With r2SCAN+U, we obtain for ZnCo2SbO6 in P1 a largest magnetic moment from the spin density integrated over an atomic sphere of 2.53 μ_B.

Calculations on Mo3Fe in Cmmm with DFT (r2SCAN) yield a largest magnetic moment from the spin density integrated over an atomic sphere of 2.76 μ_B.